Calculated properties

Crystal; Case; Method; Remark; Result
gaseous PCl2(SMe); name: dichloro(methanethiolato)phosphine; G0W0@ωB97X-D3(BJ)//ωB97X-D3(BJ); -; "binding energy of occupied level 7, counted from the highest, with levels of like energy grouped 14.7 eV; binding energy of occupied level 8, counted from the highest, with levels of like energy grouped 15.7 eV; binding energy of occupied level 9, counted from the highest, with levels of like energy grouped 18.6 eV"
gaseous GeH2FCl; name: chlorofluorogermane; G0W0@ωB97X-D3(BJ)//ωB97X-D3(BJ); -; "binding energy of occupied level 7, counted from the highest, with levels of like energy grouped 15.7 eV; binding energy of occupied level 8, counted from the highest, with levels of like energy grouped 19.6 eV"
gaseous AlCl(OMe); name: chloro(methoxo)aluminium; G0W0@ωB97X-D3(BJ)//ωB97X-D3(BJ); not checked against measurements; "binding energy of occupied level 7, counted from the highest, with levels of like energy grouped 15.5 eV; binding energy of occupied level 8, counted from the highest, with levels of like energy grouped 15.7 eV; binding energy of occupied level 9, counted from the highest, with levels of like energy grouped 16.5 eV; binding energy of occupied level 10, counted from the highest, with levels of like energy grouped 22.5 eV; binding energy of occupied level 11, counted from the highest, with levels of like energy grouped 24.8 eV; binding energy of occupied level 12, counted from the highest, with levels of like energy grouped 30.8 eV"
gaseous HfHCl2; name: dichlorohydridohafnium; G0W0@ωB97X-D3(BJ)//ωB97X-D3(BJ); not checked against measurements; binding energy of occupied level 7, counted from the highest, with levels of like energy grouped 24.8 eV
gaseous SiF3Cl; name: chlorotrifluorosilane; G0W0@ωB97X-D3(BJ)//ωB97X-D3(BJ); -; binding energy of occupied level 7, counted from the highest, with levels of like energy grouped 18.9 eV
gaseous MoCpBr2; name: dibromo(cyclopentadienyl)molybdenum; G0W0@ωB97X-D3(BJ)//ωB97X-D3(BJ); not checked against measurements; "binding energy of occupied level 7, counted from the highest, with levels of like energy grouped 10.3 eV; binding energy of occupied level 8, counted from the highest, with levels of like energy grouped 10.3 eV; binding energy of occupied level 9, counted from the highest, with levels of like energy grouped 10.5 eV; binding energy of occupied level 10, counted from the highest, with levels of like energy grouped 10.7 eV; binding energy of occupied level 11, counted from the highest, with levels of like energy grouped 10.8 eV; binding energy of occupied level 12, counted from the highest, with levels of like energy grouped 11.1 eV"
gaseous WOS; name: oxosulfidotungsten; G0W0@ωB97X-D3(BJ)//ωB97X-D3(BJ); "not checked against measurements; a ground state's spin is unsure; spin-contaminated"; "binding energy of occupied level 7, counted from the highest, with levels of like energy grouped 20.8 eV; binding energy of occupied level 8, counted from the highest, with levels of like energy grouped 28.4 eV"
gaseous IrCp(CO)(PH3); name: carbonyl(cyclopentadienyl)(phosphine)iridium; G0W0@ωB97X-D3(BJ)//ωB97X-D3(BJ); not checked against measurements; "binding energy of occupied level 7, counted from the highest, with levels of like energy grouped 12.3 eV; binding energy of occupied level 8, counted from the highest, with levels of like energy grouped 13.4 eV; binding energy of occupied level 9, counted from the highest, with levels of like energy grouped 14.0 eV; binding energy of occupied level 10, counted from the highest, with levels of like energy grouped 14.1 eV; binding energy of occupied level 11, counted from the highest, with levels of like energy grouped 14.2 eV; binding energy of occupied level 12, counted from the highest, with levels of like energy grouped 14.2 eV"